Simulation summary

We ran r2SCAN+rVV10 on a (100)-oriented surface of LaNbO4 (lanthanum niobate) (P2_1/c) and found that its surface energy σ is 1.05 J/m2. We ran r2SCAN meta-GGA on RaBaWO5 (Pnma) and found that its mass per unit volume is 8.20 g/cm3, its formation energy with respect to competing phases is 13 meV atom⁻¹ and its atomisation energy per atom is 6.11 eV/atom. When BaCdSiTe4 (P4/nbm) is calculated with r2SCAN+rVV10, the mean atomic volume is 37.6 Å³ per atom. When Sc2Bi2N (P-3m1) is calculated with r2SCAN meta-GGA, the magnetization M is 0.00 μB per atom. When MgCd2P2 (P-3m1) is calculated with HSE06 hybrid DFT, the calculated smallest valence-to-conduction band separation at the same k-point is 1.24 eV and the calculated energy gap including spin-orbit interaction is 0.95 eV. When Ti4Al3Si (P4/mmm) is calculated with r2SCAN meta-GGA, the magnetization M is 0.00 μB per atom. When the NaLa3Ga4(001) surface (Pmmn) is calculated with r2SCAN+rVV10, the surface energy σ is 0.33 J/m2. We ran r2SCAN meta-GGA on Hf2ZnGeSb2 (P-4m2) and found that its bulk modulus B is 98 GPa. We ran r2SCAN+U on Ba2CoUO6 (Fm-3m) and found that its highest magnetic moment on any atom is 2.61 μ_B, its magnetic polarization J is 0.00 T and its energy advantage of parallel spin alignment over the best alternative arrangement is -1 meV per magnetic atom. We ran r2SCAN meta-GGA on the TiFeIr2(111) surface (Fm-3m) and found that its vacuum work function is 3.67 eV. We ran r2SCANh on BaRu2Zn9 (I4_1/amd) and found that its mass per unit volume is 7.70 g/cm3 and its formation energy with respect to competing phases is 72 meV atom⁻¹. When NbNi3 (Pmmn) is calculated with r2SCAN meta-GGA, the bulk modulus B is 231 GPa. When K4PbSnGe2 (I-4) is calculated with the study of doping limits (r2SCAN+rVV10, against HSE06's band edges), the p-type Fermi-level pinning energy above the valence-band maximum is -0.46 eV and the n-type doping limit (E_CBM − EF) is -0.28 eV. We ran r2SCAN meta-GGA on the W3C2O2(11-20) surface (R-3m) and found that its surface energy σ is 3.47 J/m2. We ran r2SCAN+rVV10 on MnVW4Se12 (P1) and found that its G-modulus is 28 GPa and its elastic modulus is 69 GPa. When Sc9Ti3N13 (R3) is calculated with r2SCAN meta-GGA, the G-modulus is 147 GPa and the elastic modulus is 351 GPa. We ran r2SCAN meta-GGA on VIrSi (F-43m) and found that its mean atomic volume is 15.5 Å³ per atom. Measurements on WO3 (P21/c) find a cohesive energy of 2439.8 kJ/mol, or 6.3217 eV per atom (standard enthalpy of atomisation at 298 K). Measurements on WO3 (monoclinic, P21/c) find a density of 7.2 g/cm³. When WO3 (tungsten trioxide) (I-42d) is calculated with r2SCAN meta-GGA, the mass per unit volume is 5.71 g/cm3, the formation energy with respect to competing phases is 25 meV atom⁻¹ and the atomisation energy per atom is 6.41 eV/atom. When LaInTeO6 (P-31c) is calculated with r2SCAN meta-GGA, the mass per unit volume is 6.11 g/cm3, the formation energy with respect to competing phases is 11 meV atom⁻¹ and the atomisation energy per atom is 5.00 eV/atom. In experiments on MgSe (zinc blende, F-43m), the band gap is 4.05 eV (300 K). We ran HSE06 hybrid DFT on MgSe (magnesium selenide) (Cmcm) and found that its calculated bandgap energy is 2.56 eV. We ran r2SCAN meta-GGA on the SrNiO2(001) surface (Pnma) (spin-unpolarized) and found that its ionization potential is 1.90 eV. When In2SbTe (P4/mmm) is calculated with r2SCAN+rVV10, the mass per unit volume is 6.98 g/cm3, the formation energy with respect to competing phases is 67 meV atom⁻¹, the atomisation energy per atom is 2.90 eV/atom and the Fermi-level density of states is 0.30 per eV per atom. Measurements on HgTe (F-43m) find a formation enthalpy of -33.9 kJ/mol (298 K). We ran r2SCAN+rVV10 on wurtzite mercury telluride and found that its formation enthalpy is -0.16 eV/atom. When Ca3Ho3MnBi2 (P-62m) is calculated with r2SCAN meta-GGA, the G-modulus is 29 GPa and the elastic modulus is 70 GPa.